Simulation summary

## (11-20)-oriented trigonal CsNaHgF6 surface (space group No. 149), 5.9 Å slab
r2SCAN results
electron affinity χ: 7.79 eV

## (100)-oriented tetragonal Al2BP2As surface (space group No. 119), 3.6 Å slab
HSEsol results
electron affinity χ: 3.26 eV

## (100)-oriented tetragonal PbB2Se4 surface (space group No. 97), 3.7 Å slab
HISS+SOC results
electron affinity χ: 4.71 eV

## (001)-oriented orthorhombic yttrium orthochromite surface (space group No. 62), 10.4 Å slab
PBEsol results
remark: not the ground state
electron affinity χ: 3.45 eV

## Ag2HgGeSSe3 (space group Cm), (010) surface, 16.6 Å film
r2SCAN results
electron affinity χ: 5.14 eV

## KSnFI2 (space group P21/m), sheet, 2 layers
LDA results
electron affinity χ: 3.07 eV

## MoO2, (111) film, about 8 Å thick
PBEsol results
electron affinity χ: 4.52 eV

## (11-20)-oriented rhombohedral FrLuS2 surface (space group No. 166), 9.9 Å slab
PBEsol results
electron affinity χ: 2.07 eV

## (010)-oriented monoclinic Tl2HfSe3 surface (space group No. 11), 4.0 Å slab
LDA results
electron affinity χ: 3.80 eV

## (001)-oriented pyroxene-type BiGaO3 surface, 14.9 Å slab
vdW-DF results
electron affinity χ: 2.73 eV

## MgZn3O4 (space group Cmcm), (110) surface, 11.0 Å film
r²SCAN+rVV10 results
electron affinity χ: 3.60 eV

## (010)-oriented monoclinic Ga3Al2P2Sb3 surface (space group No. 8), 6.2 Å slab
r2SCAN results
electron affinity χ: 4.83 eV

## (010)-oriented monoclinic Y2LuScO6 surface (space group No. 14), 5.5 Å slab
HISS results
electron affinity χ: 1.96 eV

## γ′-GaSe (space group R-3m), sheet, 2 layers
r²SCAN+D3(BJ) results
electron affinity χ: 3.76 eV
measured: GaSe (phase not stated): electron affinity = 3.35 eV

## rhombohedral calcium diiodide (space group No. 166), two-dimensional crystal, N = 2 layers
r²SCAN+D3(BJ) results
electron affinity χ: 2.77 eV

## (110)-oriented chalcopyrite zinc germanium dinitride surface, 6.4 Å slab
r2SCAN results
electron affinity χ: 4.29 eV